Computed values

Within HISS, Cu8Co (No. 139) is found to have a net magnetization of 0.21 μB per atom.

Within SevenNet-l3i5+D3(BJ) (machine-learned potential), PNO2F6 (No. 12) (P = 3 GPa) (remark: without LO-TO splitting) is found to have a highest optical phonon frequency at Γ of 2418 cm^-1.

Within PET-OMat-S (machine-learned potential), Ni5Pt (No. 187) (at the lattice parameters of CoNi5) (remark: without LO-TO splitting) is found to have a highest optical phonon frequency at Γ of 336 cm^-1.

Within PET-MAD-S 1.6 (machine-learned potential), 2H-aluminum phosphide (P = 6 GPa) is found to have an orientation-averaged phonon thermal conductivity at 300 K of 126.5 W/(m K), a κ_lat ⊥ c at 300 K of 128.2 W/(m K), a phonon thermal conductivity along the c-axis at 300 K of 123.0 W/(m K) and a lattice thermal conductivity (κ_xx + κ_yy + κ_zz)/3 at 300 K with one isotope per element of 126.5 W/(m K). In experiments on AlP (F-43m) at ambient pressure, the thermal conductivity is 0.9 W/(cm K) (300 K). In experiments on AlP (zincblende, F-43m) at ambient pressure, the thermal conductivity is 0.9 W/(cm K), or 90 W/(m K).

MgCN2 (R-3m) (+2% biaxial strain in the (11-20) plane) was studied in GGA-PBEsol, where its total energy per atom referenced to zero strain equals 7.170 meV per atom and its average in-plane stress (tensile positive) equals 5.416 GPa.

Within GGA-PBEsol, MnP-type NiSi (Pnma) (+1.5% uniaxial strain along [010]) is found to have an average DOS within approximately ±0.2 eV of the Fermi level of 0.251 states/eV per atom, a total energy per atom referenced to zero strain of 1.065 meV per atom and a uniaxial stress σ (positive in tension) of 2.025 GPa.

Within PET-MAD-S 1.6+D3(BJ) (machine-learned potential), Sr4Cl3FAt4 (No. 121) is found to have a Voigt–Reuss–Hill shear modulus of 10.97 GPa, an aggregate Young's modulus Y (VRH) of 29.02 GPa, a c11 of 48.31 GPa, a c12 of 13.13 GPa, a c13 of 22.83 GPa and a c33 of 32.29 GPa.

CsC2O2 (No. 12) (uniaxial strain ε = +2.4% along [010]) was studied in r²SCAN, where its volume per atom equals 18.9 Å³/atom.